Calculated properties

InSeF (space group C2/m) by r2SCAN+rVV10 => me* at 6° from c 0.22 m_e, mn* at 6° to the bc-plane normal 0.26 m_e, electron effective mass along [010] 0.28 m_e